First-principles data

When Hf₂NbTi₂C₅ (Imm2) is calculated with DFT-r2SCAN, the lattice parameter a is 3.174 Å, the unit-cell parameter b is 4.496 Å, the unit-cell parameter c is 15.86 Å, the volumetric mass density is 8.890 g/cc, the mean nearest-neighbor separation is 2.215 Å and the average distance d_avg from Ti to the 6 nearest atoms is 2.218 Å. When antimony at the selenium position (next to 3 Mo) in ordered W₀.₅Mo₀.₅SeTe (P3m1) (1 out of 8) is calculated with rev-vdW-DF2, the lattice parameter a is 3.441 Å, the unit-cell parameter c is 13.41 Å, the mean dopant-site bond length (CN = 3) is 2.734 Å and the lattice volume change on a per-atom basis is 0.477 %. When a sheet of MoWSe4 is calculated with DFT-PBEsol, the lattice parameter a is 3.270 Å, the unit-cell parameter b is 5.664 Å and the thickness between the outermost atoms is 3.335 Å. We ran DFT-PBEsol on hafnium at the scandium position in ordered Sc₀.₅In₀.₅N (R-3m) (1 out of 7) and found that its lattice parameter a is 3.246 Å, its unit-cell parameter c is 15.70 Å, its mean dopant-site bond length (CN = 6) is 2.212 Å and its lattice volume change on a per-atom basis is 0.534 %.